DFT results

1. N1 Nb1 Ta1 (space group No. 156), neutral N monovacancy, 27-atom cell, chemical potentials of the pure elements: PET-OMat-S (machine-learned potential) E_f 2.51 eV
2. ReO3-type tungsten trioxide, neutral interstitial H atom, 32-atom supercell, O-rich conditions: PBEsol (remark: doubtful: it includes the strain energy of another functional's geometry) E_f 2.36 eV
3. ordered GaTe0.5Se0.25S0.25 (space group No. 156), neutral Ga-on-Te antisite (site 1 of 2), 32-atom cell, chemical potentials of the pure elements: BLYP+D3 (remark: doubtful: it includes the strain energy of another functional's geometry) E_f 1.56 eV
4. IrCoCu2Al4 (space group Cmm2), neutral Ir-on-Cu antisite, 32-atom cell, from the pure elements: LDA (remark: doubtful: it includes the strain energy of another functional's geometry) E_f -0.60 eV
5. Ag2 O8 Re1 Tc1 (space group No. 82), neutral O monovacancy (next to 1 Tc), 24-atom cell, chemical potentials of the pure elements: SCAN (remark: doubtful: it includes the strain energy of another functional's geometry) E_f 3.59 eV
6. Ge2 Si4 W3 (space group No. 42), neutral Ge monovacancy, 27-atom cell, chemical potentials of the pure elements: PBE E_f 1.76 eV
7. SnSi7C8 (space group Pm), neutral H interstitial, 32-atom cell, from the pure elements: SCAN (remark: doubtful: it includes the strain energy of another functional's geometry) E_f 2.93 eV
8. SnSiO4 (space group Cmmm), neutral O vacancy (4-fold site), under +1.5% of biaxial strain in the (010) plane ({110} on the underlying tetragonal axes), 24-atom cell, from the pure elements: PBEsol E_f 3.78 eV
9. K2PdCl4 (space group P4/mmm), neutral Cl vacancy, 28-atom cell, from the pure elements: r2SCAN E_f 2.56 eV
10. Al1 Ga1 N3 Sc1 (space group No. 156), neutral Al monovacancy (site 2 of 2), 36-atom cell, chemical potentials of the pure elements: PBE (remark: doubtful: a reported test of magnetic order or of stability may not show what is said of it) E_f 7.74 eV
11. C14 Mg2Y (space group P63/mmc), neutral Y vacancy, 36-atom cell, Y-rich: MACE-MPA-0 (machine-learned potential) E_f 1.82 eV
12. KBe2BO3F2 (space group R32), neutral F vacancy, 36-atom cell, from the pure elements: r²SCAN+rVV10 (remark: doubtful: it includes the strain energy of another functional's geometry) E_f 7.06 eV
13. ordered Hf0.5Ti0.5Se2 (space group No. 164), neutral native Hf interstitial, 24-atom cell, chemical potentials of the pure elements: PET-OMAD-S (machine-learned potential) (remark: doubtful: it includes the strain energy of another functional's geometry) E_f -1.88 eV
14. sodium yttrium sulfide (space group No. 166), neutral native Na interstitial, 28-atom cell, chemical potentials of the pure elements: SevenNet-l3i5 (machine-learned potential) E_f 0.64 eV
15. ordered Hf0.25Zr0.75O2 (space group No. 121), neutral interstitial H atom, 24-atom cell, chemical potentials of the pure elements: r2SCAN E_f 3.01 eV
16. 3R-copper scandium oxide, neutral Cu monovacancy, 28-atom cell, chemical potentials of the pure elements: SevenNet-0 (machine-learned potential) E_f 0.56 eV